Crystal  Space group  Case  Theory  Remark  Result
RhPt<sub>2</sub>  I4<sub>1</sub>/amd, #141  (001) slab, 17.4 Å film  r2SCAN+rVV10  -  density of states within about 0.2 eV of the Fermi energy 1.732 states/eV per atom
YAlC  Cmcm, #63  -  PET-OMAD-S (machine-learned potential)  without LO-TO splitting  highest phonon wavenumber at q = 0 (without LO–TO splitting) 603 cm-1
Sc<sub>2</sub>Zn<sub>3</sub>Al  P6<sub>3</sub>/mmc, #194  (10-10) slab, 4.5 Å film  HSE06  -  calculated energy gap 0.00 eV
V<sub>4</sub>FeGe<sub>3</sub>  I4/mcm, #140  (101) slab, 8.5 Å film  PBEsol  -  work function 4.51 eV
Ta<sub>5</sub>VCo<sub>10</sub>  Immm, #71  -  PBEsol  -  mean Ta–neighbor distance (12 nearest neighbors) 2.635 Å
InSiTe3  P-31m  Cu substituting for In, 1 in 6  HSE06  doubtful: it includes the strain energy of another functional's geometry  substitution energy E<sub>sub</sub> 2.09 eV
B₂ErFe₂(1 0 0) surface  I4/mmm  7.1 Å film  r2SCAN  -  net magnetic moment μ 1.22 μ_B/atom
Ti<sub>4</sub>N<sub>5</sub>  I4/m, #87  (100) slab, 13.2 Å film  BEEF-vdW  -  density of states within about 0.2 eV of the Fermi energy 0.226 states/eV per atom